Simulation summary

Compound  Symmetry  System  Method  Result
PbS0.886Te0.114  Fm-3m  random solid solution  r2SCAN+rVV10  energy of mixing 17.1 meV/atom; regular-solution coefficient of the mixing energy 0.337 eV per shared site; crystal density 7.66 g/cm³; unit-cell volume increase over the Vegard value 0.2 %
Cr0.067Ge0.933Te  R3m  random solid solution  r2SCAN+rVV10  energy of mixing 15.6 meV/atom; regular-solution coefficient of the mixing energy 0.501 eV per shared site; net spin magnetization 0.13 Bohr magnetons per atom; crystal density 6.20 g/cm³; unit-cell volume increase over the Vegard value -0.9 %
Mg0.767Sc0.233Se  Fm-3m  random solid solution  r²SCAN  energy of mixing 48.8 meV/atom; regular-solution coefficient of the mixing energy 0.546 eV per shared site; crystal density 4.36 g/cm³; unit-cell volume increase over the Vegard value 0.5 %
Sc0.875Mo0.125N  Fm-3m  random alloy  r²SCAN  energy of mixing -58.3 meV/atom; regular-solution coefficient of the mixing energy -1.066 eV per shared site; net spin magnetization 0.00 Bohr magnetons per atom; crystal density 4.87 g/cm³; unit-cell volume increase over the Vegard value -1.0 %